DFT results

α-cristobalite SiO$_2$(101) surface with 4.9 single silanol groups/nm², reaction O-SiHMe2* + NH3 → O-SiMe2(NH2)* + H2 (co-reactant's ligand exchange; following O-H* + SiH2Me2 → O-SiHMe2* + H2; the grafted Si is bonded to one O of the surface), simulation cell of area 1.63 nm²; r2SCAN+rVV10; product bond length r(Si–N) for the newly formed bond: 1.75 Å; product bond length r(H–O) for the newly formed bond: 1.01 Å